{"compound": "low-density amorphous InGaZnO4 (5.24 g/cm³)", "system": "Zn atom (bonded to 5 O; 3.54 Å from the defect) at interstitial H (charge -1; as H on metal; nearest metals Zn at 1.6 Å, Zn at 1.7 Å, Ga at 2.7 Å, Zn at 3.1 Å and In at 3.1 Å)", "method": "HSE06 on r2SCAN geometries", "remark": "such values missed their lab check; a learned potential made the glass; usually not the lowest form at this charge", "quadrupole coupling C_Q of ⁶⁷Zn [MHz]": -21.8}